First-principles data

Q: What does a fit to the RPA's screening (on r2SCAN's bands) give for GeO$_4$Si (space group #82)?
A: The range-separation parameter μ is 1.32 Å⁻¹.

Task: estimate the r²SCAN result for Ni5Al2Ge (space group I4/mmm).
Answer: magnetic moment per atom 0.0 Bohr magnetons per atom

Task: estimate the r²SCAN result for Cu$_2$MnTe$_3$(100) (space group #44).
Answer: work function 5.2 eV

Q: What does r²SCAN give for Ge$_4$MnRh(102) (space group #140)?
A: The work function is 4.4 eV.